Compound, Symmetry, Functional, CIELAB lightness, Color coordinate a*, Colour coordinate b*, C*
Fe2NiPt3, "P4/mmm, no. 123", r²SCAN, 83, 0.00, -2, 2
Nb4ZnC2S, "P-6m2, no. 187", r²SCAN, 75, 5, -1, 5
ScPdZn3, "Pm-3m, no. 221", r²SCAN, 78, 5, 15, 15
YHfAg6, "Pmm2, no. 25", r²SCAN, 78, 0.00, 9, 9
ZrPd6Pt2, "C2/m, no. 12", r²SCAN, 82, 2, 4, 4
ScZr2Ni4Si4, "Immm, no. 71", r²SCAN, 75, 2, 0.00, 2
Pd6SnTe2, "I4mm, no. 107", r²SCAN, 83, 0.00, 4, 4
La3Ru2Cu4, C2/m, r²SCAN, 81, 1, 1, 2
Y2AlSe, "Cmcm, no. 63", r²SCAN, 70, -2, 10, 11
YbGa4, "I4/mmm, no. 139", r²SCAN, 81, -1, -2, 2
VMnRh4Ga2, P4/mmm, r²SCAN, 78, -1, 4, 4
NbFe2Ir, "P4/mmm, no. 123", r²SCAN, 82, -1, 3, 3